PBEsol predicts that NbWIr2 [Pmmm] has a formation energy of -0.41 eV per atom.